DFT results

Crystal & Case & Method & Remark & Result \\
\hline
near-interface oxygen vacancy in a-SiO$_2$/a-InGaZnO$_4$, structural model 2 & 1.8 Å from interface 2 on the amorphous SiO$_2$ side & hybrid DFT (HSE06) & one site in one model; a metastable level; this method missed its lab check & E$_t$ − E$_v$ (+1/0), a-InGaZnO$_4$ 2.20 eV \\
V_O + N near the interface of a-Al$_2$O$_3$ on a-InGaZnO$_4$ & 5.1 Å from interface 2 on the amorphous Al$_2$O$_3$ side & DFT (r2SCAN) & one site in one model; includes a wider rearrangement of the stack; the same calculation in HSE06 missed its lab check & E$_t$ − E$_v$ (+2/+1), a-InGaZnO$_4$ 1.22 eV; E$_t$ − E$_v$ (+2/0), a-InGaZnO$_4$ 1.17 eV; E$_t$ − E$_v$ (+1/0), a-InGaZnO$_4$ 1.12 eV \\